Computed values

PET-OMat-S (machine-learned potential) run on Ni, (001) face, film thickness 15.6 Å finished: surface energy = 2.44 J/m2; vs measured: Ni (Fm-3m): mean surface energy 2.28 J/m² (crystal-vapor)
GGA-PBEsol run on BiPd (P63/mmc) finished: formation energy = -0.32 eV/atom
optB88-vdW run on Sn4S7Se (Pm) finished: theoretical smallest direct gap = 1.269 eV
LDA run on Ca₂MgCdSi₄O₁₂ (C2, No. 5) finished: mean distance from Mg to its 6 nearest neighbours = 2.070 Å, mean distance from Cd to its 6 nearest neighbours = 2.219 Å
GGA-PBEsol run on B₃NP₂ (Imm2, No. 44), neutral interstitial oxygen atom (Oᵢ), 30 atoms/cell finished: theoretical widest gap near the Fermi level = 0.555 eV, theoretical gap between filled and empty levels = 0.555 eV
r²SCAN run on VWSi₄ (Cmmm, No. 65), (010) face, film thickness 3.9 Å finished: mean distance to the nearest neighbour = 2.458 Å, distance between the film's outermost nuclei = 2.414 Å, shortest distance between two atoms = 2.414 Å
PBEsol+D3(BJ) run on Cs₂H₄AsPO₈ (Pm, No. 6) finished: theoretical band gap = 4.07 eV
GGA-PBEsol run on SrPbTi₂O₆ (Fm3̄m, No. 225) finished: volume = 11.9 Å³/atom